Simulation summary

DFT-PBE run on Sr3La6Co2N9 in I4/mmm finished: formation energy = -0.96 eV per atom
the Bethe-Salpeter equation (on r2SCAN's bands) run on alpha-LiAlO2 in R-3m finished: binding energy of the lowest singlet exciton by the Bethe-Salpeter equation = 0.779 eV, height of the first bright exciton above the lowest singlet = 0.000 meV, total oscillator strength of the first bright exciton = 11.27 per nm³, best-polarised oscillator strength of the first bright exciton = 16.9 per nm³, height of the lowest singlet exciton above the lowest triplet = 277.7 meV
r2SCAN+rVV10 run on Ti2ClF7 in Cm finished: shear modulus = 19.1 GPa, Young's modulus = 46.5 GPa
rev-vdW-DF2 run on (SO2)(Cl2) in P2/c finished: density = 2.04 g/cm³, energy above competing phases = 94 meV/atom
DFT-r2SCAN run on Ac2Cu2O5 in Pmmm finished: largest atomic moment = 0.50 μB, magnetisation = 0.00 T, lead of parallel spins over the best other order = -50 meV per magnetic atom
r2SCAN+rVV10 run on K2TaTcN4 in P21 finished: net magnetic moment = 0.00 μB per atom
r2SCAN+U run on Cs2TlNiO4 in C2/m finished: formation energy = -1.14 eV per atom
DFT-r2SCAN run on Cs2Rb2RuO4 in C2/m finished: largest atomic moment = 1.00 μB, magnetisation = 0.11 T, lead of parallel spins over the best other order = 0.0 meV per magnetic atom
DFT-r2SCAN run on LuY2Rh3Pb3 in Amm2 finished: formation energy = -0.73 eV per atom
DFT-r2SCAN run on cadmium hexafluorozirconate (CdZrF6) in R-3 finished: formation energy = -3.44 eV per atom
DFT-r2SCAN run on Lu12Ni5Al2 in Imm2 finished: formation energy = -0.32 eV per atom
DFT-r2SCAN run on B2CN2 in R3m finished: formation energy = -0.97 eV per atom
HSEsol run on BaSnS3 in Pnma finished: volume = 23.8 Å³ per atom
r2SCAN+U+rVV10 run on Mn4AsBr5 in C2 finished: largest atomic moment = 4.40 μB, magnetisation = 0.00 T, lead of parallel spins over the best other order = -40 meV per magnetic atom
r2SCAN+rVV10 run on RbAu4InS4 in F222 finished: volume = 25.1 Å³ per atom
DFT-PBE run on Ca5Sb3H in P63/mcm finished: net magnetic moment = 0.00 μB per atom
DFT-r2SCAN run on Cr2V3Se6 in R3 finished: volume = 19.3 Å³ per atom
DFT-r2SCAN run on In2PbP2 in P63/mmc finished: formation energy = -0.18 eV per atom
DFT-HSE06 run on Hg2S in Pnma finished: calculated band gap = 1.24 eV
r2SCAN+U fit to orders run on cubic perovskite KMnF3 in Pm-3m finished: magnon bandwidth by the fit to orders = 13 meV, Curie-Weiss temperature by the fit to orders = -134 K, magnon speed by the fit to orders = 4.7 km/s, mean-field Néel temperature by the fit to orders = 123 K [measured: Curie-Weiss temperature -158 K]
DFT-HSE06 run on Tl2HgSnTe4 in I-42m finished: calculated least direct gap = 0.81 eV
DFT-r2SCAN run on K2MgBr4 in I4/mmm finished: formation energy = -1.85 eV per atom
DFT-PBE run on Co3Ni in P63/mmc finished: net magnetic moment = 1.40 μB per atom
r2SCAN+U run on HgFe2NbO6 in Immm finished: formation energy = -1.88 eV per atom
r2SCAN+U run on Rb3Ni2F8 in Pmma finished: net magnetic moment = 0.00 μB per atom
DFT-r2SCAN run on CaLa3Co3C3 in Amm2 finished: formation energy = -0.14 eV per atom
r2SCAN+rVV10 run on tantalum triselenide (TaSe3) in P63/mcm finished: volume = 24.4 Å³ per atom
DFT-r2SCAN run on LiUHf2N4 in I4/mmm finished: net magnetic moment = 0.00 μB per atom
DFT-PBE run on NaBaScBr6 in P-31c finished: net magnetic moment = 0.00 μB per atom
DFT-r2SCAN run on LiCuMgF6 in P-31c finished: net magnetic moment = 0.00 μB per atom
DFT-PBE run on U2ONS2 in P-4m2, compare: mixture finished: volume in PBE = 15.95 Å³ per atom, formation energy in PBE = -1.908 eV per atom, largest moment on an atom in PBE = 1.29 μB
r2SCAN+U run on Cs13Fe4O17 in P1 finished: volume = 23.7 Å³ per atom